With a calculation of effective masses (r²SCAN on HSE06+D3's structure, without spin-orbit coupling), we obtain for LuCl3 (space group R-3) a mean hole mass of 1.60 mₑ, a density-of-states mass of the electrons of 5.79 mₑ, an electron mass in the lightest direction of 1.34 mₑ, an electron mass in the heaviest direction of 7.49 mₑ, an electrons' distance to the next band at their edge of 0.42 eV and a density-of-states mass of the holes of 2.26 mₑ.

With PBE, averaged at 300 K, we obtain for Tl2PtHfS4 (space group I4/mcm) a mean hole mass of 0.91 mₑ.

With a calculation of effective masses (r²SCAN on HSE06's structure, without spin-orbit coupling), we obtain for MgInPS (space group Pmn21) a mean hole mass of 0.34 mₑ, a density-of-states mass of the electrons of 0.19 mₑ, an electron mass in the lightest direction of 0.16 mₑ, an electron mass in the heaviest direction of 0.23 mₑ, an electrons' distance to the next band at their edge of 0.63 eV and a density-of-states mass of the holes of 0.82 mₑ.

Calculations on ZnAu2SiSe4 (space group I-4) with r²SCAN+rVV10, averaged at 300 K yield a mean hole mass of 0.67 mₑ.